Formula	Symmetry	System	Theory	Remark	Surface energy per unit area [J/m^2]
MgIrO4	P21/c	(001) surface, 5.0 Å film	DFT-r2SCAN	-	1.29
CaZrO3	R3c	(11-20) surface, 11.3 Å film	WC	doubtful: it includes the strain energy of another functional's geometry	1.26
Au₄Si(110) surface	I4̄2m	8.0 Å film	DFT-HSE06	doubtful: it includes the strain energy of another functional's geometry	0.84
HfTaGe(001) surface	P4/nmm	14.8 Å film	DFT-PBEsol	-	2.32
Nb10Mo	C2/m	(001) surface, 6.2 Å film	DFT-PBEsol	-	2.70
La₃Pt₂Ge₄(010) surface	C2/m	6.5 Å film	DFT-r2SCAN	-	1.20
MoCo₂Ni(100) surface	I4̄m2	5.3 Å film	PET-OMat-S (machine-learned potential)	-	2.82
Ga₅PAs₃Sb(112̄0) surface	R3m	4.0 Å film	DFT-HSE06	doubtful: it includes the strain energy of another functional's geometry	0.48
AuCu₂Zn(110) surface	Pmm2	4.3 Å film	DFT-PBEsol	-	1.17
Na₂PtS₂(010) surface	Immm	9.9 Å film	GAM	-	0.51
CaYIr	F-43m	(110) surface, 11.9 Å film	vdW-DF-cx	doubtful: it includes the strain energy of another functional's geometry	1.19
TiNb₂(100) surface	I4/mmm	11.4 Å film	optB88-vdW	doubtful: it includes the strain energy of another functional's geometry	2.21
Y₃ZnGa₃Ge₂(101̄0) surface	P6̄2m	12.2 Å film	DFT-r2SCAN	-	1.01
NaMoF₆(001) surface	Fm3̄m	4.2 Å film	DFT-PBEsol	-	0.08
Y₂ZrP₃(100) surface	I4/mmm	9.7 Å film	HSEsol+SOC	doubtful: it includes the strain energy of another functional's geometry	1.63
AuSn	P4/mmm	(110) surface, 19.5 Å film	PET-OMat-S (machine-learned potential)	-	0.39
PtSnS	Pca21	(100) surface, 15.3 Å film	r2SCAN+SOC	doubtful: it includes the strain energy of another functional's geometry	1.17
CuAl₄(110) surface	I4/mmm	6.0 Å film	EAM (force field)	-	1.08
Cs₂SrZn₂S₄(010) surface	C2/m	8.1 Å film	DFT-HSE06	-	0.47
TaNbMo₂(100) surface	Cmm2	9.5 Å film	DFT-HSE06	doubtful: it includes the strain energy of another functional's geometry	3.32
VPt₃Zn₂(101) surface	P4/mmm	10.7 Å film	vdW-DF3-opt1	doubtful: it includes the strain energy of another functional's geometry	2.16
HfZrTa₂Si₂(100) surface	I4mm	3.8 Å film	r2SCAN+SOC	doubtful: it includes the strain energy of another functional's geometry	2.54
Ta₂Mo₃(0001) surface	R3̄m	13.9 Å film	HSE12s	doubtful: it includes the strain energy of another functional's geometry	3.93
PrTeCl(100) surface	P4/nmm	4.4 Å film	DFT-PBEsol	-	0.31